First-principles data

W3Ga on amorphous HfO2; r2SCAN (remark: a learned potential made the glass; this method failed a lab check: effective work function on HfO₂); effective metal work function: 3.92 eV
face-centered cubic Pt (100) grown on TiO₂ (112) (I4₁/amd); r2SCAN+rVV10 (remark: this method failed a lab check: work of separation); work of separation: 1.09 J m⁻²
Cd (101̄0) contact to 1L α-In₂Se₃ (tetrahedral In down); r2SCAN+rVV10 with HSE06 band edges (remark: this method failed a lab check: a barrier's change between two contacts, against spectra); n-SBH: 0.162 eV; p-SBH: 1.38 eV
Pbcn CaNb2O6(110) on Fd-3m Si(100), fit 3; r2SCAN+rVV10; work of separation: 1.13 J m⁻²; shortest film–substrate distance: 1.66 angstrom; interfacial dipole shift: -0.580 eV
cubic TiN (100) grown on cubic Mo₃Ge (100); r2SCAN+rVV10; work of separation: 2.57 J m⁻²; shortest film–substrate distance: 2.00 angstrom; contact potential difference Φ(film) − Φ(substrate): -1.09 eV
Cmce P(010) on Aem2 Bi2TeO5(100); r2SCAN+rVV10 with HSE06 band edges; band offset VBM(film) − VBM(substrate): 1.41 eV; band offset CBM(film) − CBM(substrate): -1.28 eV
cubic C (100) grown on monoclinic HfZrO₄ (001) [ferroelectric hafnia (100)]; r2SCAN+rVV10; work of separation: 2.91 J m⁻²; shortest film–substrate distance: 1.43 angstrom; interfacial dipole shift: 1.44 eV
P21/m ZrSe3(001) on P63/mmc CuScO2(11-20); r2SCAN+rVV10; work of separation: 0.458 J m⁻²; shortest film–substrate distance: 2.93 angstrom; interfacial dipole shift: 0.386 eV
face-centered cubic Au (110) grown on cubic pyrochlore Ca₂Nb₂O₇ (110); r2SCAN+rVV10; shortest film–substrate distance: 2.23 angstrom; interfacial dipole shift: 0.499 eV
fcc Cu (100)/trigonal CaMg₂Sb₂ (0001) stack, lattice match 3; r2SCAN+rVV10 with HSE06 band edges (remark: this method failed a lab check: a barrier's change between two metals on one substrate); n-SBH: 0.575 eV; p-SBH: 0.599 eV
InAs/GaSb₀.₈₇₅As₀.₁₂₅, (001) orientation, at the in-plane lattice constant of GaSb; HSE06 + SOC; band offset CBM(second layer) − CBM(first layer): 0.710 eV; band offset VBM(first layer) − VBM(second layer): -0.535 eV; calculated band gap of the first layer: 0.263 eV; calculated band gap of the second layer: 0.438 eV
Ta₃TiC₄ (#221); r2SCAN; work of adhesion Wad on Zn(0001) (r2SCAN): 1.00 J m⁻²; wetting ratio Wad/2γ with Zn(0001) (r²SCAN): 1.28